DFT results

We ran PBEsol+DMFT on L12 Ni3Fe in Pm-3m and found that its largest persistent d-electron local moment in the paramagnet is 2.566 μ_B and its max. instantaneous d moment is 2.775 μ_B.